Relaxed structures from a DFT study of an adlayer of CuCp on Al/Cu-terminated θ-CuAl2(101)

They can include metastable forms and reference structures, such as a clean host or a free molecule. Learned potentials proposed many of the starting structures, and made any amorphous part.

A slab (Al48C5Cu25H5), relaxed in rev-vdW-DF2 with the first 30 atoms held:
83
Lattice="12.0884 0 0 -3.0221 11.6434 0 0 0 25" pbc="T T F"
Al 3.979 2.763 6
Al 10.023 2.763 6
Al 0.957 6.644 6
Al 7.001 6.644 6
Al -2.065 10.525 6
Al 3.979 10.525 6
Cu 0 1.254 6.348
Cu 6.044 1.254 6.348
Cu 3.022 5.135 6.348
Cu 9.066 5.135 6.348
Cu 0 9.016 6.348
Cu 6.044 9.016 6.348
Al 0.957 3.626 6.696
Al 7.001 3.626 6.696
Al 3.979 7.507 6.696
Al 10.023 7.507 6.696
Al 0.957 11.388 6.696
Al 7.001 11.388 6.696
Al 2.065 1.235 7.896
Al 8.11 1.235 7.896
Al -0.957 5.116 7.896
Al 5.088 5.116 7.896
Al 2.065 8.997 7.896
Al 8.11 8.997 7.896
Cu 3.022 3.607 8.244
Cu 9.066 3.607 8.244
Cu 0 7.488 8.244
Cu 6.044 7.488 8.244
Cu 3.022 11.369 8.244
Cu 9.066 11.369 8.244
Al 5.074 2.082 8.588
Al 11.117 2.099 8.586
Al 2.046 5.954 8.588
Al 8.113 5.974 8.593
Al -1.014 9.829 8.611
Al 5.076 9.839 8.605
Al 6.982 11.369 9.711
Al 0.986 3.548 9.781
Al 7.02 3.572 9.75
Al 3.989 7.433 9.76
Al 10.057 7.445 9.8
Al 0.966 11.332 9.757
Cu 3.034 2.057 10.146
Cu 9.054 2.053 10.131
Cu -0.005 5.895 10.14
Cu 6.036 5.923 10.148
Cu 2.993 9.795 10.129
Al 1.023 0.571 10.322
Cu 9.016 9.848 10.295
Al 6.954 0.537 10.466
Al 10.069 4.333 10.479
Al 3.984 4.388 10.504
Al 0.98 8.217 10.52
Al 7.021 8.235 10.517
Al 8.093 5.815 11.603
Al -0.925 9.778 11.591
Al 4.987 9.776 11.626
Al 11.029 1.934 11.749
Al 5.027 2.021 11.676
Al 2.012 5.861 11.659
Cu 8.959 0.453 11.968
Cu 0.044 4.235 12.034
Cu 6.06 4.312 12.033
Cu 3.043 8.174 12.034
Cu 3.091 0.431 12.055
Cu 9.149 8.127 12.084
Al 7.697 2.539 12.349
Al -1.36 6.243 12.342
Al 4.668 6.379 12.346
Al 1.717 10.285 12.336
Al 7.531 10.304 12.341
Al 1.656 2.448 12.375
Cu 0.616 0.059 12.626
C 7.742 9.883 14.439
H 8.251 7.694 14.501
C 8.604 8.724 14.457
C -2.158 9.155 14.597
C 8.608 11.04 14.608
H -1.281 8.513 14.658
H 6.696 9.867 14.749
C -2.145 10.578 14.691
H 11.278 0.401 14.837
H -1.273 11.186 14.925

A slab (Al48C5Cu25H5), relaxed in rev-vdW-DF2 with the first 30 atoms held:
83
Lattice="12.0884 0 0 -3.0221 11.6434 0 0 0 25" pbc="T T F"
Al 3.979 2.763 6
Al 10.023 2.763 6
Al 0.957 6.644 6
Al 7.001 6.644 6
Al -2.065 10.525 6
Al 3.979 10.525 6
Cu 0 1.254 6.348
Cu 6.044 1.254 6.348
Cu 3.022 5.135 6.348
Cu 9.066 5.135 6.348
Cu 0 9.016 6.348
Cu 6.044 9.016 6.348
Al 0.957 3.626 6.696
Al 7.001 3.626 6.696
Al 3.979 7.507 6.696
Al 10.023 7.507 6.696
Al 0.957 11.388 6.696
Al 7.001 11.388 6.696
Al 2.065 1.235 7.896
Al 8.11 1.235 7.896
Al -0.957 5.116 7.896
Al 5.088 5.116 7.896
Al 2.065 8.997 7.896
Al 8.11 8.997 7.896
Cu 3.022 3.607 8.244
Cu 9.066 3.607 8.244
Cu 0 7.488 8.244
Cu 6.044 7.488 8.244
Cu 3.022 11.369 8.244
Cu 9.066 11.369 8.244
Al 5.076 2.076 8.605
Al 11.074 2.066 8.611
Al 2.052 5.963 8.588
Al 8.095 5.98 8.586
Al -0.976 9.835 8.588
Al 5.091 9.855 8.592
Al 6.981 3.606 9.711
Al 0.966 3.57 9.757
Al 10.053 7.429 9.781
Al 3.997 7.454 9.75
Al 0.967 11.314 9.76
Al 7.035 11.325 9.8
Cu 2.993 2.033 10.129
Cu 0.012 5.938 10.147
Cu 6.032 5.934 10.131
Cu 3.014 9.804 10.148
Cu 9.062 9.775 10.14
Cu 9.016 2.086 10.296
Al 10.091 4.451 10.322
Al 0.98 0.454 10.52
Al 7.021 0.473 10.517
Al 3.932 4.418 10.466
Al 7.048 8.213 10.479
Al 0.962 8.269 10.504
Al 4.987 2.014 11.626
Al 11.164 2.015 11.593
Al 5.072 9.696 11.602
Al 8.007 5.814 11.75
Al 2.005 5.902 11.676
Al -1.01 9.742 11.659
Cu 3.043 0.411 12.034
Cu 5.936 4.334 11.967
Cu 9.11 8.116 12.034
Cu 3.038 8.193 12.033
Cu 9.148 0.364 12.083
Cu 0.068 4.311 12.056
Al 1.717 2.522 12.337
Al 7.53 2.543 12.341
Al 4.674 6.42 12.349
Al 7.707 10.123 12.341
Al 1.646 10.26 12.346
Al -1.367 6.328 12.375
Cu 9.682 3.937 12.625
C 7.737 2.122 14.439
C 8.589 0.956 14.453
H 5.206 11.572 14.496
C 9.919 1.376 14.593
C 8.612 3.271 14.61
H 10.791 0.727 14.653
C 9.943 2.798 14.691
H 6.691 2.114 14.75
H 8.268 4.278 14.843
H 10.82 3.399 14.925

A slab (Al48C5Cu25H5), relaxed in rev-vdW-DF2 with the first 30 atoms held:
83
Lattice="12.0884 0 0 -3.0221 11.6434 0 0 0 25" pbc="T T F"
Al 3.979 2.763 6
Al 10.023 2.763 6
Al 0.957 6.644 6
Al 7.001 6.644 6
Al -2.065 10.525 6
Al 3.979 10.525 6
Cu 0 1.254 6.348
Cu 6.044 1.254 6.348
Cu 3.022 5.135 6.348
Cu 9.066 5.135 6.348
Cu 0 9.016 6.348
Cu 6.044 9.016 6.348
Al 0.957 3.626 6.696
Al 7.001 3.626 6.696
Al 3.979 7.507 6.696
Al 10.023 7.507 6.696
Al 0.957 11.388 6.696
Al 7.001 11.388 6.696
Al 2.065 1.235 7.896
Al 8.11 1.235 7.896
Al -0.957 5.116 7.896
Al 5.088 5.116 7.896
Al 2.065 8.997 7.896
Al 8.11 8.997 7.896
Cu 3.022 3.607 8.244
Cu 9.066 3.607 8.244
Cu 0 7.488 8.244
Cu 6.044 7.488 8.244
Cu 3.022 11.369 8.244
Cu 9.066 11.369 8.244
Al 5.071 2.078 8.608
Al 11.094 2.071 8.607
Al 2.049 5.965 8.592
Al 8.097 5.97 8.596
Al -0.98 9.842 8.592
Al 5.059 9.83 8.578
Al 6.991 3.589 9.727
Al 7.021 11.305 9.708
Al 0.96 3.574 9.772
Al 3.999 7.442 9.762
Al 10.042 7.441 9.771
Al 0.961 11.324 9.762
Cu 2.991 2.043 10.143
Cu -0.001 5.93 10.149
Cu 6.038 5.926 10.144
Cu 3.003 9.799 10.15
Cu 9.053 9.796 10.147
Cu 9.02 2.06 10.197
Al 10.068 4.431 10.362
Al 0.96 0.484 10.514
Al 7.001 0.482 10.515
Al 3.96 4.401 10.485
Al 7.021 8.243 10.501
Al 0.957 8.261 10.506
Al 5.01 2.013 11.633
Al 11.088 2.003 11.632
Al 5.04 9.701 11.639
Al 2 5.874 11.67
Al 8.016 5.876 11.738
Al -1.009 9.758 11.66
Cu 9.112 0.337 11.932
Cu 3.037 0.423 12.035
Cu 6.008 4.309 11.994
Cu 3.026 8.179 12.037
Cu 9.089 8.174 12.033
Cu 0.007 4.305 12.077
Al 1.671 2.519 12.345
Al -1.341 6.412 12.347
Al 7.716 10.24 12.345
Al 1.648 10.271 12.344
Al 7.619 2.488 12.392
Al 4.675 6.401 12.351
Cu 9.593 4.125 12.721
C 8.054 2.124 14.505
H 8.184 1.041 14.562
C 9.173 3.069 14.608
H 10.216 2.759 14.695
H 5.89 2.398 15.022
C 6.891 2.824 14.966
C 8.637 4.29 15.088
C 7.242 4.14 15.273
H 9.214 5.185 15.317
H 6.556 4.927 15.581

A slab (Al48C5Cu25H5), relaxed in rev-vdW-DF2 with the first 30 atoms held:
83
Lattice="12.0884 0 0 -3.0221 11.6434 0 0 0 25" pbc="T T F"
Al 3.979 2.763 6
Al 10.023 2.763 6
Al 0.957 6.644 6
Al 7.001 6.644 6
Al -2.065 10.525 6
Al 3.979 10.525 6
Cu 0 1.254 6.348
Cu 6.044 1.254 6.348
Cu 3.022 5.135 6.348
Cu 9.066 5.135 6.348
Cu 0 9.016 6.348
Cu 6.044 9.016 6.348
Al 0.957 3.626 6.696
Al 7.001 3.626 6.696
Al 3.979 7.507 6.696
Al 10.023 7.507 6.696
Al 0.957 11.388 6.696
Al 7.001 11.388 6.696
Al 2.065 1.235 7.896
Al 8.11 1.235 7.896
Al -0.957 5.116 7.896
Al 5.088 5.116 7.896
Al 2.065 8.997 7.896
Al 8.11 8.997 7.896
Cu 3.022 3.607 8.244
Cu 9.066 3.607 8.244
Cu 0 7.488 8.244
Cu 6.044 7.488 8.244
Cu 3.022 11.369 8.244
Cu 9.066 11.369 8.244
Al 5.077 2.089 8.589
Al 11.114 2.081 8.594
Al 2.062 5.965 8.6
Al 8.094 5.957 8.592
Al -0.968 9.841 8.608
Al 5.051 9.838 8.596
Al 10.016 7.439 9.741
Al 0.962 11.346 9.745
Al 0.975 3.571 9.756
Al 7.019 3.562 9.761
Al 4.004 7.447 9.786
Al 7.011 11.324 9.758
Cu 3.005 2.055 10.121
Cu -0.012 5.92 10.14
Cu 6.042 5.909 10.136
Cu 9.054 2.041 10.152
Cu 3.003 9.831 10.231
Cu 9.06 9.803 10.151
Al 1.03 8.283 10.388
Al 0.941 0.526 10.485
Al 6.999 0.51 10.511
Al 4.001 4.362 10.496
Al 10.037 4.368 10.502
Al 7.02 8.242 10.495
Al 5.087 9.763 11.589
Al 5.01 1.979 11.68
Al 11.074 1.989 11.678
Al 2.03 5.853 11.661
Al 8.043 5.879 11.675
Al -1.009 9.799 11.658
Cu 9.088 0.422 12.04
Cu 2.998 0.454 11.976
Cu 0.024 4.286 12.023
Cu 6.078 4.273 12.034
Cu 9.069 8.195 12.031
Cu 3.077 8.148 12.085
Al 4.728 6.337 12.321
Al -1.425 6.355 12.319
Al 1.671 2.516 12.353
Al 7.696 2.487 12.355
Al 7.718 10.29 12.351
Al 1.67 10.401 12.402
Cu 0.496 7.988 12.725
C 2.005 10.275 14.548
C 3.101 9.333 14.64
H 4.157 9.597 14.614
C 0.794 9.512 14.746
C 2.574 8.054 14.804
H 2.089 11.339 14.779
H 3.145 7.136 14.917
C 1.138 8.146 14.861
H -0.204 9.933 14.853
H 0.466 7.351 15.186

A slab (Al48C5Cu25H5), relaxed in rev-vdW-DF2 with the first 30 atoms held:
83
Lattice="12.0884 0 0 -3.0221 11.6434 0 0 0 25" pbc="T T F"
Al 3.979 2.763 6
Al 10.023 2.763 6
Al 0.957 6.644 6
Al 7.001 6.644 6
Al -2.065 10.525 6
Al 3.979 10.525 6
Cu 0 1.254 6.348
Cu 6.044 1.254 6.348
Cu 3.022 5.135 6.348
Cu 9.066 5.135 6.348
Cu 0 9.016 6.348
Cu 6.044 9.016 6.348
Al 0.957 3.626 6.696
Al 7.001 3.626 6.696
Al 3.979 7.507 6.696
Al 10.023 7.507 6.696
Al 0.957 11.388 6.696
Al 7.001 11.388 6.696
Al 2.065 1.235 7.896
Al 8.11 1.235 7.896
Al -0.957 5.116 7.896
Al 5.088 5.116 7.896
Al 2.065 8.997 7.896
Al 8.11 8.997 7.896
Cu 3.022 3.607 8.244
Cu 9.066 3.607 8.244
Cu 0 7.488 8.244
Cu 6.044 7.488 8.244
Cu 3.022 11.369 8.244
Cu 9.066 11.369 8.244
Al 5.073 2.086 8.591
Al 11.109 2.081 8.589
Al 2.041 5.954 8.592
Al 8.082 5.96 8.593
Al -0.962 9.837 8.624
Al 5.052 9.84 8.604
Al 3.999 7.439 9.732
Al 10.011 7.437 9.738
Al 0.963 11.358 9.75
Al 0.966 3.562 9.756
Al 7.014 3.568 9.764
Al 7.014 11.328 9.761
Cu 3 2.06 10.126
Cu -0.028 5.907 10.129
Cu 9.05 2.042 10.15
Cu 6.029 5.918 10.152
Cu 2.991 9.837 10.208
Cu 9.061 9.805 10.161
Al 0.998 8.288 10.372
Al 0.945 0.52 10.495
Al 6.996 0.515 10.508
Al 3.987 4.373 10.508
Al 10.022 4.371 10.508
Al 7.001 8.254 10.497
Al 5.055 9.754 11.622
Al 5.012 1.989 11.674
Al 11.067 1.984 11.673
Al 2 5.845 11.662
Al 8.044 5.886 11.677
Al -1.014 9.802 11.715
Cu 9.072 0.42 12.04
Cu 2.997 0.458 11.987
Cu 0.004 4.287 12.024
Cu 6.064 4.289 12.038
Cu 3.041 8.13 11.976
Cu 9.052 8.195 12.027
Al 7.698 2.506 12.35
Al -1.402 6.39 12.31
Al 4.698 6.368 12.337
Al 1.658 2.523 12.351
Al 7.705 10.294 12.355
Al 1.704 10.426 12.385
Cu 0.531 8.034 12.749
H 2.654 7.983 14.525
C 2.065 10.17 14.51
C 1.855 8.722 14.561
H 3.059 10.616 14.618
C 0.53 8.491 15.001
C 0.855 10.761 15.032
H 3.704 0.188 15.133
H 0.119 7.52 15.274
C -0.07 9.761 15.283
H -1.094 9.908 15.621

A slab (Al48C10Cu26H10), relaxed in rev-vdW-DF2 with the first 30 atoms held:
94
Lattice="12.0884 0 0 -3.0221 11.6434 0 0 0 25" pbc="T T F"
Al 3.979 2.763 6
Al 10.023 2.763 6
Al 0.957 6.644 6
Al 7.001 6.644 6
Al -2.065 10.525 6
Al 3.979 10.525 6
Cu 0 1.254 6.348
Cu 6.044 1.254 6.348
Cu 3.022 5.135 6.348
Cu 9.066 5.135 6.348
Cu 0 9.016 6.348
Cu 6.044 9.016 6.348
Al 0.957 3.626 6.696
Al 7.001 3.626 6.696
Al 3.979 7.507 6.696
Al 10.023 7.507 6.696
Al 0.957 11.388 6.696
Al 7.001 11.388 6.696
Al 2.065 1.235 7.896
Al 8.11 1.235 7.896
Al -0.957 5.116 7.896
Al 5.088 5.116 7.896
Al 2.065 8.997 7.896
Al 8.11 8.997 7.896
Cu 3.022 3.607 8.244
Cu 9.066 3.607 8.244
Cu 0 7.488 8.244
Cu 6.044 7.488 8.244
Cu 3.022 11.369 8.244
Cu 9.066 11.369 8.244
Al 5.038 2.063 8.624
Al 11.084 2.063 8.624
Al 2.047 5.981 8.578
Al 8.092 5.98 8.579
Al -0.965 9.845 8.586
Al 5.078 9.844 8.585
Al 0.934 3.614 9.708
Al 6.978 3.614 9.709
Al 4.008 7.439 9.774
Al 10.053 7.438 9.773
Al 0.988 11.304 9.787
Al 7.031 11.301 9.781
Cu 0.005 5.951 10.131
Cu 6.049 5.953 10.131
Cu 3.016 9.778 10.143
Cu 9.06 9.779 10.144
Cu 2.953 2.072 10.256
Cu 8.998 2.07 10.251
Al 3.994 4.492 10.318
Al 10.041 4.487 10.322
Al 0.978 0.435 10.524
Al 7.02 0.436 10.527
Al 0.991 8.239 10.478
Al 7.033 8.24 10.48
Al 5.05 2.032 11.577
Al 11.087 2.027 11.584
Al -0.994 9.686 11.631
Al 5.047 9.686 11.636
Al 1.951 5.862 11.758
Al 7.996 5.861 11.756
Cu 9.127 0.355 12.044
Cu -0.048 4.34 11.972
Cu 5.991 4.343 11.97
Cu 3.049 8.137 12.037
Cu 9.092 8.138 12.037
Cu 3.088 0.358 12.054
Al 1.522 2.51 12.338
Al 7.577 2.525 12.337
Al -1.368 6.377 12.383
Al 4.671 6.373 12.387
Al 1.635 10.127 12.353
Al 7.677 10.132 12.353
Cu 3.582 3.997 12.648
Cu 9.639 4.009 12.66
C 2.544 0.974 14.504
C 8.519 1.012 14.531
C 1.664 2.114 14.461
C 7.711 2.202 14.466
H -0.807 11.579 14.523
H 5.106 11.639 14.541
C 2.502 3.288 14.637
C 8.62 3.328 14.633
H 4.742 0.795 14.729
C 3.859 1.429 14.667
C 9.858 1.388 14.701
H 0.61 2.079 14.735
H 6.658 2.239 14.747
H 10.699 0.701 14.775
C 9.927 2.807 14.774
C 3.843 2.851 14.751
H 2.129 4.29 14.846
H 8.304 4.347 14.855
H 10.815 3.396 14.996
H 4.694 3.49 14.984

A slab (Al48C10Cu26H10), relaxed in rev-vdW-DF2 with the first 30 atoms held:
94
Lattice="12.0884 0 0 -3.0221 11.6434 0 0 0 25" pbc="T T F"
Al 3.979 2.763 6
Al 10.023 2.763 6
Al 0.957 6.644 6
Al 7.001 6.644 6
Al -2.065 10.525 6
Al 3.979 10.525 6
Cu 0 1.254 6.348
Cu 6.044 1.254 6.348
Cu 3.022 5.135 6.348
Cu 9.066 5.135 6.348
Cu 0 9.016 6.348
Cu 6.044 9.016 6.348
Al 0.957 3.626 6.696
Al 7.001 3.626 6.696
Al 3.979 7.507 6.696
Al 10.023 7.507 6.696
Al 0.957 11.388 6.696
Al 7.001 11.388 6.696
Al 2.065 1.235 7.896
Al 8.11 1.235 7.896
Al -0.957 5.116 7.896
Al 5.088 5.116 7.896
Al 2.065 8.997 7.896
Al 8.11 8.997 7.896
Cu 3.022 3.607 8.244
Cu 9.066 3.607 8.244
Cu 0 7.488 8.244
Cu 6.044 7.488 8.244
Cu 3.022 11.369 8.244
Cu 9.066 11.369 8.244
Al 5.073 2.079 8.592
Al 11.085 2.083 8.608
Al 2.049 5.955 8.585
Al 8.109 5.988 8.585
Al -1.01 9.822 8.603
Al 5.091 9.851 8.612
Al 6.983 3.606 9.695
Al 6.992 11.383 9.741
Al 0.983 3.546 9.793
Al 3.997 7.444 9.76
Al 10.066 7.425 9.811
Al 0.97 11.326 9.756
Cu 3.02 2.054 10.134
Cu 0.022 5.902 10.133
Cu 6.033 5.939 10.133
Cu 3 9.798 10.133
Al 1.055 0.533 10.32
Cu 9.028 2.098 10.281
Al 10.124 4.415 10.308
Cu 9.023 9.827 10.274
Al 6.957 0.52 10.486
Al 3.919 4.44 10.463
Al 0.983 8.225 10.516
Al 7.04 8.214 10.502
Al 4.972 2.045 11.641
Al 8.057 5.777 11.647
Al 5.006 9.728 11.622
Al -0.924 9.772 11.575
Al 11.124 1.926 11.708
Al 1.982 5.884 11.709
Cu 5.934 4.341 11.95
Cu 8.979 0.42 12.05
Cu 3.033 8.178 12.04
Cu 3.096 0.419 12.055
Cu 0.082 4.233 12.068
Cu 9.161 8.089 12.065
Al -1.33 6.228 12.32
Al 7.569 10.231 12.317
Al 1.705 10.269 12.335
Al 1.702 2.439 12.396
Al 7.51 2.556 12.357
Al 4.647 6.395 12.357
Cu 0.63 0.045 12.632
Cu 9.669 3.916 12.618
H 8.296 7.556 14.433
C 8.687 8.572 14.391
C 7.865 9.759 14.418
H 6.699 0.939 14.529
C 7.596 1.559 14.536
C -2.058 8.955 14.541
C 8.943 1.082 14.582
C 7.63 2.973 14.641
H -1.202 8.284 14.583
C 8.775 10.88 14.621
H 9.22 0.037 14.662
C 9.796 2.196 14.729
C 9.008 3.376 14.723
H 6.769 3.629 14.748
C -1.999 10.369 14.682
H 10.88 2.185 14.831
H 6.834 9.739 14.778
H 11.493 0.235 14.922
H -1.1 10.946 14.892
H 9.349 4.368 15.021

A slab (Al48C10Cu26H10), relaxed in rev-vdW-DF2 with the first 30 atoms held:
94
Lattice="12.0884 0 0 -3.0221 11.6434 0 0 0 25" pbc="T T F"
Al 3.979 2.763 6
Al 10.023 2.763 6
Al 0.957 6.644 6
Al 7.001 6.644 6
Al -2.065 10.525 6
Al 3.979 10.525 6
Cu 0 1.254 6.348
Cu 6.044 1.254 6.348
Cu 3.022 5.135 6.348
Cu 9.066 5.135 6.348
Cu 0 9.016 6.348
Cu 6.044 9.016 6.348
Al 0.957 3.626 6.696
Al 7.001 3.626 6.696
Al 3.979 7.507 6.696
Al 10.023 7.507 6.696
Al 0.957 11.388 6.696
Al 7.001 11.388 6.696
Al 2.065 1.235 7.896
Al 8.11 1.235 7.896
Al -0.957 5.116 7.896
Al 5.088 5.116 7.896
Al 2.065 8.997 7.896
Al 8.11 8.997 7.896
Cu 3.022 3.607 8.244
Cu 9.066 3.607 8.244
Cu 0 7.488 8.244
Cu 6.044 7.488 8.244
Cu 3.022 11.369 8.244
Cu 9.066 11.369 8.244
Al 5.071 2.082 8.6
Al 11.099 2.091 8.601
Al 2.05 5.957 8.591
Al 8.114 5.982 8.596
Al -1.017 9.824 8.61
Al 5.066 9.829 8.596
Al 6.997 3.598 9.718
Al 6.993 11.356 9.656
Al 0.979 3.555 9.8
Al 4.001 7.433 9.767
Al 10.061 7.438 9.809
Al 0.961 11.329 9.763
Cu 3.019 2.058 10.145
Cu 0.009 5.902 10.136
Cu 6.045 5.926 10.149
Cu 2.989 9.792 10.135
Cu 9.026 2.08 10.187
Al 1.034 0.552 10.327
Cu 9.014 9.841 10.287
Al 10.096 4.407 10.352
Al 6.932 0.532 10.477
Al 3.96 4.414 10.482
Al 0.974 8.223 10.52
Al 7.027 8.225 10.517
Al 4.985 9.718 11.628
Al -0.935 9.776 11.598
Al 11.05 1.925 11.712
Al 4.984 2.038 11.677
Al 8.052 5.814 11.694
Al 1.989 5.861 11.691
Cu 8.979 0.367 11.863
Cu 6.003 4.314 11.995
Cu 3.025 8.165 12.042
Cu 3.081 0.426 12.064
Cu 0.034 4.24 12.077
Cu 9.135 8.127 12.077
Al -1.309 6.309 12.319
Al 1.705 10.278 12.341
Al 7.544 10.274 12.348
Al 1.665 2.449 12.387
Al 7.596 2.501 12.402
Al 4.658 6.382 12.358
Cu 0.609 0.064 12.637
Cu 9.623 4.06 12.716
C 8.015 2.127 14.532
H 8.161 7.696 14.505
C 8.551 8.713 14.48
C 7.733 9.903 14.468
H 8.087 1.037 14.572
C 9.18 3.014 14.619
C -2.195 9.096 14.622
C 8.64 11.026 14.64
H 10.211 2.662 14.682
H -1.341 8.423 14.675
C -2.131 10.515 14.723
H 6.686 9.921 14.774
H 11.35 0.397 14.881
H -1.235 11.093 14.94
C 6.896 2.882 15.009
H 5.874 2.511 15.07
C 8.714 4.26 15.107
C 7.316 4.179 15.313
H 9.345 5.121 15.327
H 6.672 4.997 15.629

A slab (Al48C10Cu26H10), relaxed in rev-vdW-DF2 with the first 30 atoms held:
94
Lattice="12.0884 0 0 -3.0221 11.6434 0 0 0 25" pbc="T T F"
Al 3.979 2.763 6
Al 10.023 2.763 6
Al 0.957 6.644 6
Al 7.001 6.644 6
Al -2.065 10.525 6
Al 3.979 10.525 6
Cu 0 1.254 6.348
Cu 6.044 1.254 6.348
Cu 3.022 5.135 6.348
Cu 9.066 5.135 6.348
Cu 0 9.016 6.348
Cu 6.044 9.016 6.348
Al 0.957 3.626 6.696
Al 7.001 3.626 6.696
Al 3.979 7.507 6.696
Al 10.023 7.507 6.696
Al 0.957 11.388 6.696
Al 7.001 11.388 6.696
Al 2.065 1.235 7.896
Al 8.11 1.235 7.896
Al -0.957 5.116 7.896
Al 5.088 5.116 7.896
Al 2.065 8.997 7.896
Al 8.11 8.997 7.896
Cu 3.022 3.607 8.244
Cu 9.066 3.607 8.244
Cu 0 7.488 8.244
Cu 6.044 7.488 8.244
Cu 3.022 11.369 8.244
Cu 9.066 11.369 8.244
Al 5.079 2.082 8.6
Al 11.074 2.067 8.617
Al 2.057 5.961 8.595
Al 8.09 5.973 8.582
Al -0.972 9.83 8.606
Al 5.076 9.854 8.6
Al 6.982 3.602 9.71
Al 0.973 3.576 9.767
Al 10.03 7.413 9.767
Al 4.008 7.455 9.755
Al 0.967 11.328 9.758
Al 7.037 11.327 9.804
Cu 2.991 2.042 10.113
Cu 0.016 5.938 10.15
Cu 6.04 5.923 10.125
Cu 9.065 9.769 10.147
Cu 3.012 9.839 10.223
Cu 9.018 2.102 10.321
Al 10.103 4.453 10.318
Al 1.016 8.305 10.384
Al 0.97 0.473 10.5
Al 7.018 0.494 10.518
Al 3.934 4.412 10.469
Al 7.048 8.208 10.475
Al 11.16 1.993 11.615
Al 5.09 9.696 11.589
Al 4.957 2.003 11.655
Al 2.001 5.876 11.718
Al -1.019 9.771 11.666
Al 7.984 5.82 11.779
Cu 3.019 0.423 11.986
Cu 5.945 4.309 11.964
Cu 9.095 8.118 12.036
Cu 3.055 8.154 12.03
Cu 9.143 0.36 12.089
Cu 0.06 4.283 12.059
Al 4.711 6.393 12.326
Al 1.725 2.51 12.351
Al 7.505 2.506 12.375
Al -1.427 6.283 12.389
Al 7.708 10.131 12.357
Al 1.65 10.325 12.456
Cu 9.651 3.904 12.602
Cu 0.496 7.937 12.724
C 8.585 0.967 14.513
C 7.718 2.121 14.487
C 9.911 1.404 14.636
C 8.579 3.282 14.632
C 1.892 10.201 14.63
H 5.221 11.578 14.551
H 10.791 0.767 14.69
C 9.917 2.828 14.71
C 0.679 9.417 14.748
H 6.672 2.11 14.797
H 8.226 4.291 14.839
C 2.989 9.28 14.836
H 4.045 9.547 14.843
H -0.33 9.821 14.8
H 10.788 3.444 14.924
C 1.043 8.062 14.92
H 1.929 11.268 14.863
C 2.478 7.999 14.984
H 3.059 7.089 15.116
H 0.361 7.258 15.199

A slab (Al48C15Cu27H15), relaxed in rev-vdW-DF2 with the first 30 atoms held:
105
Lattice="12.0884 0 0 -3.0221 11.6434 0 0 0 25" pbc="T T F"
Al 3.979 2.763 6
Al 10.023 2.763 6
Al 0.957 6.644 6
Al 7.001 6.644 6
Al -2.065 10.525 6
Al 3.979 10.525 6
Cu 0 1.254 6.348
Cu 6.044 1.254 6.348
Cu 3.022 5.135 6.348
Cu 9.066 5.135 6.348
Cu 0 9.016 6.348
Cu 6.044 9.016 6.348
Al 0.957 3.626 6.696
Al 7.001 3.626 6.696
Al 3.979 7.507 6.696
Al 10.023 7.507 6.696
Al 0.957 11.388 6.696
Al 7.001 11.388 6.696
Al 2.065 1.235 7.896
Al 8.11 1.235 7.896
Al -0.957 5.116 7.896
Al 5.088 5.116 7.896
Al 2.065 8.997 7.896
Al 8.11 8.997 7.896
Cu 3.022 3.607 8.244
Cu 9.066 3.607 8.244
Cu 0 7.488 8.244
Cu 6.044 7.488 8.244
Cu 3.022 11.369 8.244
Cu 9.066 11.369 8.244
Al 5.074 2.078 8.588
Al 11.139 2.09 8.593
Al 8.063 5.945 8.615
Al 2.021 5.96 8.63
Al -0.973 9.86 8.585
Al 5.079 9.862 8.585
Al 3.947 7.52 9.739
Al 10.004 7.494 9.705
Al 7.028 3.539 9.795
Al 1.002 3.559 9.811
Al 0.989 11.304 9.797
Al 7.041 11.318 9.796
Cu 3.019 2.014 10.143
Cu 9.084 2.023 10.142
Cu 9.082 9.831 10.144
Cu 3.057 9.861 10.164
Al 7.095 0.531 10.333
Cu -0.062 5.975 10.286
Cu 5.962 5.958 10.261
Al 0.969 8.432 10.319
Al 7.035 8.355 10.33
Al 0.975 0.489 10.456
Al 3.991 4.336 10.54
Al 10.064 4.314 10.511
Al 5.038 1.933 11.637
Al 2.041 5.946 11.578
Al 8.065 5.904 11.559
Al 11.086 1.915 11.652
Al 4.993 9.685 11.829
Al -1.065 9.757 11.787
Cu 3.032 0.355 11.999
Cu 9.045 8.211 11.978
Cu 2.894 8.298 12.02
Cu 9.097 0.362 12.072
Cu 0.074 4.232 12.074
Cu 6.102 4.241 12.06
Al 7.718 2.391 12.321
Al 4.547 6.486 12.34
Al 1.626 2.333 12.359
Al -1.537 6.33 12.356
Al 7.724 10.248 12.398
Cu 6.558 0.012 12.642
Cu 0.492 7.815 12.604
Cu 6.658 7.876 12.676
Al 1.462 10.193 12.89
H -0.898 3.676 14.478
H 5.074 3.83 14.484
C -0.554 4.709 14.458
C 5.488 4.838 14.476
C -1.42 5.861 14.467
C 4.702 6.046 14.453
C 0.771 5.149 14.614
C 6.836 5.185 14.648
C 5.634 7.146 14.645
H 1.648 4.507 14.664
H 7.664 4.481 14.711
H 9.615 5.83 14.744
H 3.651 6.091 14.743
C 0.77 6.566 14.736
C -0.568 7.017 14.658
H 6.473 0.996 14.819
C 6.933 6.6 14.756
C 3.103 11.605 14.804
H 3.891 0.275 14.923
H 1.635 7.191 14.939
H -0.932 8.021 14.869
H 5.342 8.167 14.881
H 7.832 7.169 14.985
C 1.714 11.233 14.98
C 3.884 10.487 15.236
H 4.974 10.469 15.255
C 1.684 9.91 15.468
C 3.023 9.455 15.614
H 0.785 9.357 15.737
H 3.318 8.467 15.962
